{"compound": "gaseous Sn(NMe2)2⁻", "system": "doublet, anion of: bis(dimethylamido)tin", "method": "ωB97X-D3(BJ)", "q_Hirshfeld(Sn) [e]": -0.14, "Hirshfeld group charge per coordinated dimethylamide [e]": -0.43, "unpaired spin population on tin from Hirshfeld analysis": 0.80, "Hirshfeld spin on each dimethylamide ligand": 0.10}
{"compound": "alpha-cristobalite SiO2(101) with 4.9 surface Si-H sites/nm²", "system": "reaction SiMe3(NMe2) → SiMe3* + NMe2* (opening one of the surface's Si-O bonds; SiMe3(NMe2) = (dimethylamino)trimethylsilane), 1.63 nm² cell, gas at 10 Pa", "method": "transition-state theory on ωB97M-V//r²SCAN+rVV10", "remark": "r2SCAN+rVV10 missed its lab check on sticking probabilities; the product can fall back, so it assumes a further step that takes 1 s; with estimated vibrations", "lg(r_net / s⁻¹) per site, competing pathways excluded, T = 150 °C": -25.4, "lg(r_net / s⁻¹) per site, competing pathways excluded, T = 250 °C": -23.6, "lg(r_net / s⁻¹) per site, competing pathways excluded, T = 350 °C": -22.3, "lg(r_net / s⁻¹) per site, competing pathways excluded, T = 450 °C": -21.4}
{"compound": "interstitial H in amorphous Ga-Zn oxide (Ga:Zn = 2:1)", "system": "168-atom sample no. 5, Fermi level at the conduction band minimum, against ½H2", "method": "HISS", "remark": "a learned potential made the glass; not checked against measurements", "min. E_f over sites (charge state +1) [eV]": 0.25, "formation energy at the most stable site in charge state -1 (hydride only at charge -1) [eV]": -1.08}
{"compound": "hydroxylated monoclinic HfO2(-111) surface with terminal and bridging OH densities of 2.3 and 2.3 nm⁻², respectively", "system": "reaction O-HfI3* + H2O → O-HfI2(OH)* + HI (co-reactant's ligand exchange; following O-H* + HfI4 → O-HfI3* + HI; the grafted Hf is bonded to two O and one OH of the surface), 1.31 nm² cell", "method": "transition-state theory on HSE06-D3(BJ)//r²SCAN+rVV10", "remark": "r2SCAN+rVV10 missed its lab check on barriers; the barrier may be largely the molecule's release from another site; the products lie above the transition state", "log10 of the rate constant in s⁻¹ from the adsorbed state at 100 °C": -4.0, "log10 of the rate constant in s⁻¹ from the adsorbed state at 200 °C": -0.3, "log10 of the rate constant in s⁻¹ from the adsorbed state at 300 °C": 2.1, "log10 of the rate constant in s⁻¹ from the adsorbed state at 400 °C": 3.9}
{"compound": "Si(OH)3-SiH3 + HO2⁻ reaction in water (Si–Si bond oxidation, silicon cluster model)", "system": "2 further explicit waters, etchant at 1 mol/L, multistep oxidation", "method": "PBE0-D3(BJ)/SMD//B3LYP-D4", "remark": "this method missed its lab check", "largest free energy barrier at 25 °C measured from the reactants or any preceding minimum [kJ mol⁻¹]": 31.1, "log10 of the Eyring rate constant per bond (s⁻¹) at 25 °C and 1 M etchant": 7.4}
{"compound": "aqueous half-reaction [RuF(H2O)5]²⁺ + e⁻ ⇌ [RuF(H2O)5]⁺", "method": "LC-ωPBE-D3(BJ)/SMD//B3LYP-D4 with no outer waters and a literature proton hydration energy", "remark": "the same calculation in ωB97M-V/SMD missed its lab check; the method's mean absolute error on like measurements is 0.44 V", "standard-state reduction potential referenced to SHE [V]": 0.17}
{"compound": "Si(001) 2×1 surface without co-adsorbates", "system": "reaction BCl* → B* + Cl* (decomposition of an adsorbed fragment; the group's Cl moves to a surface Si atom that is bonded to its site) bridging neighbouring atoms of two dimers in one row (Si and Si), 2.36 nm² cell", "method": "RPBE//r²SCAN+rVV10", "remark": "not checked against measurements; a state with two lone dangling bonds may have a lower, spin-polarized form; the surface rearranged as it relaxed", "reaction energy, E(products) − E(reactants) [eV]": -0.06}
{"compound": "the reaction MoCl4* → MoCl3* + Cl* on Mo(111)", "method": "r²SCAN+rVV10//rev-vdW-DF2", "remark": "this method puts whole depositions too far uphill", "reaction energy relative to isolated adsorbed species, without coadsorbate interactions [eV]": -2.27}